Calculated properties

We ran r2SCAN+rVV10 on KCu2S2 [I4/mmm] and found that its density is 4.09 g/cm³, its energy above competing phases is -22 meV/atom, its cohesive energy is 3.77 eV/atom and its states at Fermi level is 0.58 per eV per atom.
We ran r2SCAN on RbNb4O6 [P4/mmm] and found that its density is 6.38 g/cm³, its energy above competing phases is -14 meV/atom, its cohesive energy is 6.42 eV/atom and its states at Fermi level is 0.27 per eV per atom.
When BaPd2Zn2 [I4/mmm] is calculated with r2SCAN, the density is 7.54 g/cm³, the cohesive energy is 3.16 eV/atom and the states at Fermi level is 0.336 per eV per atom.
When GaSeI [P3m1] is calculated with r2SCAN+D4, the density is 5.03 g/cm³ and the energy above competing phases is 48 meV/atom. Experiment gives GaSeI (phase not stated) a density of 4.23 g/cm³.
We ran PBE on RbNbMoO6 [R3m] and found that its density is 4.69 g/cm³, its energy above competing phases is 140 meV/atom and its cohesive energy is 5.84 eV/atom.
We ran r2SCAN on KF7 [I-43m] and found that its density is 2.30 g/cm³, its energy above competing phases is 39 meV/atom and its cohesive energy is 1.65 eV/atom.
We ran PBE on CaReCN [P63mc] and found that its density is 9.07 g/cm³, its energy above competing phases is 280 meV/atom, its cohesive energy is 5.92 eV/atom and its states at Fermi level is 0.07 per eV per atom.
We ran r2SCAN on Zr2NbMoC4 [P-6m2] and found that its density is 7.41 g/cm³, its cohesive energy is 7.41 eV/atom and its states at Fermi level is 0.422 per eV per atom.
We ran r2SCAN+rVV10 on BaHgGeS4 [Ama2] and found that its density is 4.83 g/cm³, its energy above competing phases is -11 meV/atom and its cohesive energy is 3.81 eV/atom.
We ran r2SCAN+rVV10 on CaGa2P2 [P63/mmc] and found that its density is 3.87 g/cm³, its energy above competing phases is -36 meV/atom and its cohesive energy is 3.89 eV/atom. Experiment gives it a density of 3.853 g/cm³ (hexagonal, single crystal, 200 K, X-ray density).
When Pb2Bi2HgTe5 [P-3m1] is calculated with r2SCAN, the density is 7.65 g/cm³, the energy above competing phases is 24 meV/atom and the cohesive energy is 2.51 eV/atom.
When LiPd2H2 [I4/mmm] is calculated with r2SCAN, the density is 7.60 g/cm³, the energy above competing phases is 40 meV/atom, the cohesive energy is 3.17 eV/atom and the states at Fermi level is 0.18 per eV per atom.
We ran r2SCAN+rVV10 on Hf3TiN2Cl4 [P3m1] and found that its density is 7.46 g/cm³, its energy above competing phases is 58 meV/atom, its cohesive energy is 5.88 eV/atom and its states at Fermi level is 0.25 per eV per atom.
We ran r2SCAN+rVV10 on Y2ThSe4 [Cmmm] and found that its density is 6.37 g/cm³, its energy above competing phases is 83 meV/atom, its cohesive energy is 5.71 eV/atom and its states at Fermi level is 0.42 per eV per atom.
When rhombohedral cesium germanium bromide is calculated with r2SCAN+rVV10, the density is 4.24 g/cm³ and the cohesive energy is 3.10 eV/atom.
We ran r2SCAN+rVV10 on Tl2MgI2Cl2 [I4/mmm] and found that its density is 5.81 g/cm³, its energy above competing phases is 30 meV/atom and its cohesive energy is 3.06 eV/atom.